Relaxed structures from a DFT study of F on O's site next to Nb on Zr's site in ZrO2 (P21/c)

They can include metastable forms and reference structures, such as a clean host or a free molecule. Learned potentials proposed many of the starting structures, and made any amorphous part.

A periodic cell (FNbO95Zr47, charge +2), relaxed in r2SCAN:
144
Lattice="-4.2817 -10.4501 -5.2588 4.2817 -10.4501 5.2588 -11.1779 5.2251 5.2588" pbc="T T T"
Zr -3.374 -10.219 -3.726
O -4.962 -9.123 -2.754
O -4.499 -11.829 -2.527
O -4.482 -6.575 -2.513
O -7.762 -9.608 -1.858
O -2.675 -14.818 -1.813
O -2.646 -9.584 -1.815
O -2.639 -4.301 -1.811
Zr -6.036 -10.664 -1.512
Zr -6.075 -5.478 -1.528
Zr -3.801 -13.28 -1.068
Zr -8.968 -8.076 -1.11
Zr -3.817 -8.053 -1.098
O -2.084 -17.426 -0.825
O -7.228 -12.184 -0.833
O -2.091 -12.186 -0.808
O -7.241 -6.989 -0.82
O -2.096 -6.95 -0.813
O -12.435 -6.929 -0.796
O -0.205 -19.626 -0.123
O -5.384 -14.422 -0.127
O -0.25 -14.401 -0.116
O -10.556 -9.177 -0.122
O -5.39 -9.193 -0.118
O -0.245 -9.165 -0.117
O -10.544 -3.954 -0.114
O -5.346 -3.973 -0.099
O -0.317 -3.887 -0.089
O -4.904 -11.719 0.116
O -10.074 -6.502 0.111
O -4.921 -6.499 0.123
O 0.057 -1.306 0.154
O -3.067 -13.936 0.83
O -8.211 -8.735 0.793
O -3.066 -8.698 0.823
O -13.366 -3.484 0.825
O -8.211 -3.492 0.815
O -2.944 -3.426 0.805
Zr -1.335 -18.069 1.1
Zr -6.487 -12.84 1.103
Zr -1.338 -12.837 1.098
Zr -11.646 -7.615 1.102
Zr -6.495 -7.621 1.108
Zr -1.335 -7.614 1.099
Zr -11.633 -2.385 1.114
Zr -6.504 -2.386 1.117
Nb -1.312 -2.436 1.19
Zr -4.259 -15.464 1.532
Zr 0.898 -15.454 1.52
Zr -9.406 -10.23 1.528
Zr -4.247 -10.226 1.533
Zr 0.898 -10.229 1.52
Zr -9.406 -5.009 1.524
Zr -4.247 -5.022 1.549
Zr 0.912 -5.012 1.521
Zr -4.26 0.213 1.506
O -2.458 -0.972 1.721
O -2.532 -16.569 1.816
O -7.681 -11.338 1.821
O -2.51 -11.309 1.811
O -12.857 -6.114 1.823
O -7.679 -6.11 1.818
O -2.517 -6.079 1.81
O -7.677 -0.87 1.817
O -5.826 -14.33 2.511
O -0.702 -14.343 2.523
O -10.993 -9.108 2.512
O -5.825 -9.095 2.519
O -0.658 -9.1 2.519
O -10.984 -3.883 2.515
O -5.82 -3.875 2.511
O -0.725 -3.805 2.474
O -5.814 1.331 2.507
O -10.515 -11.798 2.741
O -5.343 -11.789 2.745
O -0.191 -11.817 2.748
O -10.514 -6.568 2.74
O -5.331 -6.548 2.743
O -0.207 -6.545 2.749
O -10.512 -1.338 2.749
O -5.34 -1.339 2.737
O -5.355 -17.028 2.751
O -8.653 -14.782 3.434
O -8.652 -9.565 3.434
O -8.654 -4.342 3.441
O -3.492 -4.338 3.429
O -3.502 -14.815 3.452
O -3.5 -9.575 3.453
O 1.653 -9.608 3.466
O -8.661 0.886 3.45
Zr -6.925 -15.891 3.738
Zr -12.083 -10.666 3.731
Zr -6.919 -10.663 3.73
Zr -1.78 -10.666 3.731
Zr -12.076 -5.438 3.731
Zr -6.93 -5.438 3.735
Zr -12.097 -0.207 3.731
Zr -6.926 -0.217 3.733
Zr -1.792 -5.467 3.753
Zr 0.355 -13.327 4.122
Zr -9.812 -13.255 4.162
Zr -4.686 -13.283 4.155
Zr -9.841 -8.056 4.152
Zr -4.698 -8.058 4.163
Zr 0.463 -8.052 4.161
Zr -9.844 -2.83 4.15
Zr -4.687 -2.823 4.153
Zr -9.844 2.389 4.155
O -2.933 -12.205 4.44
F 2.161 -12.185 4.396
O -2.963 -6.96 4.45
O -8.116 -1.732 4.445
O -8.109 -12.167 4.464
O -8.119 -6.95 4.454
O -6.27 -9.179 5.15
O -6.262 -3.95 5.146
O -1.108 -9.198 5.152
O -10.942 -11.71 5.373
O -5.775 -11.717 5.377
O -0.601 -11.742 5.37
O -10.942 -6.481 5.373
O -5.787 -6.493 5.381
O -0.63 -6.516 5.382
O -5.783 -1.264 5.367
O -10.944 -1.233 5.366
O -9.095 -8.714 6.069
O -3.939 -8.713 6.076
O 1.235 -8.747 6.06
O -9.092 -3.487 6.082
O -3.925 -3.492 6.058
O -9.118 1.745 6.069
Zr -7.362 -2.383 6.345
Zr -7.368 -7.617 6.362
Zr -2.21 -7.627 6.373
Zr -5.131 -10.227 6.786
Zr -5.099 -5.005 6.774
O -8.559 -11.318 7.09
O -8.557 -6.113 7.107
O -3.392 -6.103 7.076
O -8.553 -0.86 7.061
O -6.708 -9.098 7.787
O -6.711 -3.887 7.774
O -6.22 -6.553 8.03
Zr -7.739 -5.333 8.933

A periodic cell (FNbO95Zr47, charge +1, net moment 1 μB), relaxed in r2SCAN:
144
Lattice="-4.2817 -10.4501 -5.2588 4.2817 -10.4501 5.2588 -11.1779 5.2251 5.2588" pbc="T T T"
Zr -3.385 -10.224 -3.745
O -4.958 -9.111 -2.76
O -4.469 -11.805 -2.525
O -4.478 -6.572 -2.515
O -2.636 -14.815 -1.806
O -7.78 -9.583 -1.824
O -2.636 -9.573 -1.822
O -2.63 -4.298 -1.822
Zr -6.05 -10.667 -1.534
Zr -6.079 -5.478 -1.534
Zr -3.81 -13.286 -1.091
Zr -8.979 -8.067 -1.105
Zr -3.814 -8.055 -1.103
O -2.069 -17.439 -0.837
O -7.232 -12.186 -0.825
O -2.083 -12.19 -0.817
O -7.248 -6.979 -0.816
O -12.414 -6.945 -0.812
O -2.092 -6.947 -0.807
O -0.211 -19.63 -0.135
O -5.39 -14.418 -0.114
O -0.238 -14.401 -0.114
O -10.559 -9.176 -0.115
O -5.387 -9.184 -0.122
O -0.239 -9.176 -0.113
O -10.55 -3.952 -0.114
O -5.414 -3.975 -0.121
O -0.27 -3.93 -0.116
O -4.906 -11.719 0.111
O -10.073 -6.495 0.114
O -4.918 -6.496 0.118
O -3.067 -13.936 0.82
O -8.218 -8.721 0.806
O -3.055 -8.711 0.816
O -13.372 -3.474 0.822
O -8.221 -3.49 0.814
O -3.062 -3.473 0.776
Zr -1.333 -18.07 1.096
Zr -6.485 -12.837 1.102
Zr -1.342 -12.841 1.096
Zr -11.65 -7.614 1.103
Zr -6.49 -7.62 1.105
Zr -1.328 -7.619 1.105
Zr -11.636 -2.384 1.112
Zr -6.507 -2.387 1.117
Zr -1.319 -2.427 1.156
Zr -4.26 -15.46 1.526
Zr 0.904 -15.45 1.522
Zr -9.403 -10.227 1.526
Zr -4.247 -10.229 1.522
Zr 0.906 -10.247 1.532
Zr -9.409 -5.006 1.527
Zr -4.243 -5.009 1.532
Zr 0.909 -5.009 1.527
Zr -4.248 0.21 1.525
O -2.528 -16.562 1.804
O -7.676 -11.327 1.819
O -2.511 -11.315 1.81
O -12.844 -6.095 1.807
O -7.683 -6.11 1.821
O -2.517 -6.097 1.815
O -7.686 -0.873 1.821
O -2.517 -0.893 1.787
O -5.83 -14.327 2.513
O -0.702 -14.348 2.517
O -10.986 -9.107 2.514
O -5.822 -9.102 2.512
O -0.628 -9.119 2.524
O -10.983 -3.878 2.517
O -5.822 -3.878 2.51
O -0.677 -3.878 2.521
O -5.829 1.339 2.515
O -5.352 -17.022 2.745
O -10.499 -11.802 2.738
O -5.343 -11.79 2.745
O -10.515 -6.566 2.745
O -5.346 -6.564 2.745
O -0.194 -6.575 2.748
O -5.354 -1.34 2.745
O -0.196 -11.821 2.751
O -10.51 -1.337 2.753
O -8.652 -14.785 3.433
O -3.51 -14.811 3.443
O -8.646 -9.559 3.438
O -3.494 -9.573 3.444
O -8.651 -4.338 3.439
O -3.49 -4.342 3.434
O 1.701 -9.645 3.483
O -8.666 0.884 3.453
Zr -6.926 -15.891 3.734
Zr -12.072 -10.667 3.73
Zr -6.916 -10.661 3.73
Zr -1.777 -10.671 3.735
Zr -1.77 -5.458 3.739
Zr -12.083 -5.437 3.729
Zr -6.924 -5.439 3.73
Zr -12.088 -0.211 3.736
Zr -6.931 -0.213 3.735
Zr 0.346 -13.342 4.141
Zr -9.857 2.408 4.148
Zr -9.815 -13.259 4.161
Zr -4.69 -13.284 4.154
Zr -9.84 -8.053 4.156
Zr -4.686 -8.055 4.155
Zr 0.48 -8.067 4.165
Zr -9.844 -2.834 4.157
Zr -4.683 -2.826 4.151
O -2.952 -12.195 4.442
F 2.121 -12.157 4.425
O -2.956 -6.964 4.446
O -8.106 -12.167 4.458
O -8.129 -6.928 4.474
O -8.119 -1.734 4.453
O -6.266 -9.173 5.144
O -1.107 -9.195 5.145
O -6.261 -3.952 5.148
O -11.055 3.989 5.311
O -10.936 -11.709 5.372
O -5.778 -11.713 5.379
O -0.627 -11.739 5.373
O -10.935 -6.486 5.382
O -5.782 -6.492 5.37
O -0.618 -6.512 5.37
O -10.938 -1.256 5.377
O -5.785 -1.262 5.369
O -9.085 -8.711 6.068
O -3.936 -8.712 6.076
O 1.221 -8.716 6.071
O -9.081 -3.507 6.085
O -3.931 -3.479 6.066
O -9.124 1.766 6.081
Zr -7.361 -2.384 6.35
Zr -7.355 -7.613 6.364
Zr -2.202 -7.627 6.363
Zr -5.128 -10.222 6.789
Zr -5.1 -5.009 6.77
O -8.554 -11.317 7.085
O -3.384 -6.095 7.064
O -8.541 -0.862 7.062
O -8.547 -6.126 7.161
O -6.706 -9.09 7.777
O -6.718 -3.892 7.793
O -6.191 -6.539 7.995
Nb -7.717 -5.336 8.919

A periodic cell (FNbO95Zr47, net moment 2 μB), relaxed in r2SCAN:
144
Lattice="-4.2817 -10.4501 -5.2588 4.2817 -10.4501 5.2588 -11.1779 5.2251 5.2588" pbc="T T T"
Zr -3.399 -10.226 -3.749
O -4.963 -9.115 -2.732
O -4.475 -11.804 -2.507
O -4.477 -6.576 -2.515
O -2.63 -14.799 -1.814
O -7.785 -9.588 -1.816
O -2.63 -9.567 -1.825
O -2.629 -4.303 -1.821
Zr -6.051 -10.666 -1.525
Zr -6.08 -5.48 -1.537
Zr -3.807 -13.286 -1.087
Zr -8.981 -8.067 -1.102
Zr -3.816 -8.059 -1.1
O -2.084 -17.4 -0.811
O -7.232 -12.188 -0.825
O -2.087 -12.178 -0.807
O -7.245 -6.985 -0.817
O -12.404 -6.949 -0.813
O -2.094 -6.949 -0.807
O -0.244 -19.576 -0.076
O -5.387 -14.41 -0.118
O -0.243 -14.394 -0.113
O -10.556 -9.181 -0.114
O -5.392 -9.185 -0.111
O -0.236 -9.172 -0.117
O -10.541 -3.957 -0.118
O -5.411 -3.973 -0.123
O -0.271 -3.937 -0.113
O -4.91 -11.717 0.12
O -10.068 -6.498 0.118
O -4.917 -6.496 0.115
O -3.062 -13.935 0.822
O -8.22 -8.719 0.813
O -3.06 -8.713 0.818
O -13.351 -3.513 0.804
O -8.22 -3.484 0.819
O -3.06 -3.476 0.779
Zr -1.323 -18.077 1.097
Zr -6.489 -12.842 1.102
Zr -1.334 -12.834 1.098
Zr -11.654 -7.611 1.102
Zr -6.49 -7.623 1.106
Zr -1.327 -7.622 1.104
Zr -11.646 -2.39 1.101
Zr -6.504 -2.384 1.116
Zr -1.309 -2.423 1.163
Zr -4.256 -15.46 1.526
Zr 0.904 -15.449 1.519
Zr -9.409 -10.229 1.531
Zr -4.252 -10.23 1.531
Zr 0.925 -10.23 1.546
Zr -9.408 -5.006 1.523
Zr -4.239 -5.01 1.528
Zr 0.914 -5.009 1.525
Zr -4.245 0.215 1.524
O -2.53 -16.552 1.816
O -7.677 -11.327 1.817
O -2.517 -11.32 1.816
O -12.847 -6.105 1.816
O -7.678 -6.103 1.811
O -2.515 -6.098 1.813
O -7.684 -0.868 1.814
O -2.515 -0.891 1.793
O -5.82 -14.325 2.511
O -0.698 -14.346 2.518
O -10.984 -9.099 2.515
O -5.826 -9.103 2.516
O -0.664 -9.12 2.513
O -10.98 -3.879 2.512
O -5.818 -3.88 2.503
O -0.674 -3.88 2.522
O -5.829 1.341 2.514
O -5.342 -17.025 2.749
O -10.502 -11.787 2.747
O -10.51 -6.561 2.746
O -5.343 -6.567 2.736
O -0.194 -6.575 2.746
O -10.51 -1.339 2.749
O -5.356 -1.34 2.744
O -5.348 -11.79 2.75
O -0.191 -11.819 2.755
O -8.626 -14.783 3.418
O -8.65 -9.563 3.44
O -3.5 -9.58 3.449
O 1.68 -9.563 3.445
O -8.648 -4.342 3.434
O -3.488 -4.346 3.431
O -8.667 0.884 3.447
O -3.508 -14.81 3.453
Zr -6.925 -15.893 3.726
Zr -12.071 -10.668 3.737
Zr -6.931 -10.674 3.736
Zr -1.772 -10.666 3.734
Zr -1.767 -5.461 3.741
Zr -12.081 -5.435 3.73
Zr -6.92 -5.442 3.725
Zr -12.084 -0.214 3.736
Zr -6.934 -0.211 3.733
Zr 0.354 -13.342 4.143
Zr -4.682 -2.83 4.15
Zr -9.864 2.418 4.144
Zr -9.849 -13.304 4.158
Zr -4.688 -13.282 4.155
Zr -9.84 -8.05 4.157
Zr -4.691 -8.057 4.156
Zr 0.488 -8.075 4.156
Zr -9.839 -2.835 4.153
O -2.949 -12.195 4.442
F 2.128 -12.173 4.443
O -2.955 -6.972 4.435
O -8.115 -1.73 4.443
O -8.121 -12.178 4.455
O -8.119 -6.943 4.453
O -6.265 -9.183 5.145
O -1.108 -9.194 5.145
O -6.257 -3.953 5.132
O -5.778 -6.491 5.347
O -10.93 -11.698 5.374
O -5.784 -11.718 5.379
O -0.623 -11.737 5.374
O -10.934 -6.484 5.382
O -0.633 -6.496 5.377
O -10.936 -1.259 5.374
O -5.781 -1.265 5.371
O -11.001 3.947 5.36
O -9.084 -8.721 6.063
O -3.939 -8.708 6.075
O 1.213 -8.708 6.083
O -9.071 -3.504 6.063
O -3.925 -3.483 6.054
O -9.106 1.745 6.072
Zr -7.35 -7.611 6.363
Zr -2.201 -7.622 6.361
Zr -7.35 -2.385 6.356
Zr -5.132 -10.221 6.79
Zr -5.111 -5.01 6.775
O -8.56 -11.33 7.088
O -8.541 -6.133 7.118
O -3.364 -6.086 7.052
O -8.546 -0.874 7.071
O -6.717 -9.104 7.778
O -6.684 -3.857 7.758
O -6.123 -6.574 7.946
Nb -7.7 -5.379 8.917
